DFT results

reaction of H<sub>3</sub>PO<sub>4</sub> with GaCl<sub>2</sub>(H<sub>2</sub>O)–SbH<sub>2</sub> (model compound for GaSb) that cleaves the Ga–Sb linkage in aqueous solution, with 3 extra water molecules treated explicitly, 1 mol L⁻¹ etchant, direct pathway involving no adduct by ωB97M-V/SMD//B3LYP-D4 (remark: this method missed its lab check; includes the metal's uptake of water; the metal may hold too few waters) → electronic energy change on forming the reactant complex from the isolated reactants -58.3 kJ mol⁻¹, electronic energy of the transition state relative to the separated reactants (Ga-O forms, Ga-Sb breaks and 2 H transfers) 49.8 kJ/mol, relative electronic energy of the product complex (separated reactants set to zero) -52.3 kJ mol⁻¹
the aqueous oxidation of the Ge-Si bond of Ge(SiH3)F2-SiH3 (a cluster model of SiGe) by HO2⁻, 3 further explicit waters, etchant at 1 mol/L, multistep oxidation by ωB97M-V/SMD//B3LYP-D4 (remark: this method missed its lab check) → electronic energy change on forming the reactant complex from the isolated reactants -50.9 kJ mol⁻¹, electronic energy change from the separated reactants to the first intermediate (adduct) -98.4 kJ mol⁻¹, electronic energy of the second transition state relative to the separated reactants (Si-O forms, Ge-Si breaks and Ge-O breaks) -47.1 kJ/mol, electronic energy of the second intermediate relative to the separated reactants (with the bond broken and nothing in its place) -114.8 kJ/mol, electronic energy of the third transition state relative to the separated reactants (Ge-O forms and O-O breaks) -62.7 kJ/mol, relative electronic energy of the product complex (separated reactants set to zero) -575.5 kJ mol⁻¹
Si–N bond cleavage by F⁻ in the silicon nitride cluster model Si(NH<sub>2</sub>)<sub>2</sub>(OH)-NHSiH<sub>3</sub> in aqueous solution, 3 additional explicit H₂O, etchant at 1 mol L⁻¹, associative reaction path by ωB97M-V/SMD//B3LYP-D4 (remark: this method missed its lab check) → electronic energy change on forming the reactant complex from the isolated reactants -50.9 kJ mol⁻¹, electronic energy of the Si–F bond-forming first transition state with respect to the separated reactants -22.5 kJ mol⁻¹, electronic energy change from the separated reactants to the first intermediate (adduct) -50.8 kJ mol⁻¹, electronic energy change from the isolated reactants to transition state 2 (hydrogen transfer) -6.4 kJ mol⁻¹, ΔE<sub>elec</sub> of INT2 (adduct) vs. separated reactants -18.4 kJ mol⁻¹, TS3 electronic energy referenced to the free reactants (Si-N bond-breaking and H-transfer step) -7.6 kJ mol⁻¹
breaking of the Ga-O bond in a cluster model of Ga<sub>2</sub>O<sub>3</sub>, Ga(OH)F(H<sub>2</sub>O)-OGa(OH)<sub>2</sub>(H<sub>2</sub>O), on reaction with HF<sub>2</sub>⁻ in the aqueous phase, with 3 extra explicit water molecules and 1 M etchant, route where the new group first attaches to the metal by ωB97M-V/SMD//B3LYP-D4 (remark: this method missed its lab check; includes the metal's uptake of water; the metal may hold too few waters; forms with a further bridge, which can be much lower, were left out) → electronic energy change on forming the reactant complex from the isolated reactants -81.3 kJ mol⁻¹, electronic energy of the Ga–F bond-forming first transition state with respect to the separated reactants -73.0 kJ mol⁻¹, E<sub>el</sub>(INT1, bond intact, new non-water group on the metal) − E<sub>el</sub>(separated reactants) -133.6 kJ mol⁻¹, electronic energy at the second saddle point (forming Ga···F bond) with the separated reactants taken as zero -101.1 kJ mol⁻¹, electronic energy change from separated reactants to the second intermediate, in which the metal has gained a ligand other than water and the bond is still intact -145.4 kJ mol⁻¹, electronic energy of the gallium–oxygen bond cleavage transition state (TS3) referenced to the infinitely separated reactants -110.1 kJ mol⁻¹